Simulation summary

Ti3WMo2B4 (Amm2, #38) was studied in r2SCAN meta-GGA, where its compression modulus equals 259 GPa.

Within r2SCAN+rVV10, In4Sn3O12 (P-1) is found to have a compression modulus of 186 GPa.